Simulation summary

Compound & Symmetry & System & Method & Result \\
\hline
Ti5Ni3 & P4/mmm & under biaxial strain of +2.4% in the (001) plane & r2SCAN meta-GGA & DOS within ~0.2 eV of EF 0.985 states/eV per atom; strain energy Es 6.090 meV atom⁻¹; average of the two in-plane principal stresses (tension taken as positive) 2.994 GPa \\
La2ScSn2 & Immm & - & r2SCAN+D3(BJ)-ATM & DOS within ~0.2 eV of EF 0.857 states/eV per atom \\